crystal & space group & case & theory & remark & result \\
\hline
Ce-substituted α-Ga$_2$O$_3$ (R-3c) ([Ce] = 1.3×10²¹ cm⁻³, 3.12% of Ga sites) & - & neutral dopants in a periodic supercell, undoped r2SCAN lattice parameters, without SOC & LAK on r²SCAN geometries & not checked against measurements; dopant states pin the Fermi level, so the carrier count is an estimate & ε$_F$ − ε$_c$ 0.259 eV \\
Si–F bond cleavage in Si(OH)$_3$-F by H2O in aqueous solution & - & microsolvated by 4 additional waters, in pure water, associative channel & ωB97M-V/SMD//B3LYP-D4 & this method missed its lab check & ΔG$_{RC}$ relative to isolated reactants (T = 25 °C) 9.6 kJ/mol; ΔG‡(TS1) vs. separated reactants (Si–O formation, 25 °C) 38.6 kJ/mol; ΔG(INT1, adduct) at 25 °C relative to separated reactants 30.7 kJ/mol; ΔG of the second intermediate vs. separated reactants (adduct, 25 °C) 48.6 kJ/mol; free energy at 25 °C of the third activated complex (cleavage of the Si-F bond) with the separated reactants taken as zero 73.6 kJ/mol; product-complex free energy at 25 °C, referenced to the free reactants 29.8 kJ/mol \\
CaF2 & Fm-3m & O on F's site next to Y on Ca's site, charge 0, C3v symmetry, local vibrational mode: the highest of 2, mainly a stretch of Y-O & RPBE at r²SCAN's lattice & - & wave number within the harmonic approximation 565 cm^-1 \\
bare GaAs(110) & - & C atom (bonded to H and 2 C; one of 2 alike) of intact adsorbed MgCp2, coverage 0.74 per nm² & r²SCAN on r²SCAN+rVV10 geometries & partly dissociated, with a bond stretched by over 18% & Bader charge on C in the ground state -0.13 e; Bader atomic charge q(C) in the core-hole final state, hole charge counted -1.22 e; gain in QTAIM electron population of the adsorbate due to the core hole (exaggerates the charge transfer) 0.25; difference between the highest and lowest initial-state C 1s shifts of like atoms 0.18 eV \\